Simulation summary

Crystal & Symmetry & System & Method & Remark & Result \\
\hline
RbAgC2 & P42/mmc & - & LDA & - & formation energy from the elements 0.50 eV per atom \\
BaCu2S2 & I4/mmm & -0.75% uniaxial strain along [110] & PBEsol & without LO-TO splitting & highest phonon wavenumber at q = 0 (without LO–TO splitting) 299 cm-1 \\
Sc2NiAl4Ge2 & I4/mmm & - & MS-B86bl & - & N(E) within ~0.2 eV of EF 0.344 states/eV per atom \\
Pd7Al3 & C2/m & -2.4% biaxial strain in the (010) plane & MEAM (force field) & - & cell volume per atom 13.5 Å³ per atom \\